First-principles data

## corundum (aluminium oxide), Ir interstitial, charge -2, spin 1/2, about C1 symmetry, nucleus: Ir with 4 Al at 2.21 to 2.53 Å and 4 O at 2.28 to 2.51 Å, part of the defect and with the most spin
DD-PBE0 on HSE06 geometries results
remark: transition-metal guests' couplings missed their lab check; a lower, rearranged state exists; much of the isotropic part may be the PAW potential's error; the PAW potential made test molecules' isotropic parts too large; the orbital term is left out, and may be large; the isotropic part lacks core polarization
isotropic ¹⁹³Ir hyperfine coupling a: 514 MHz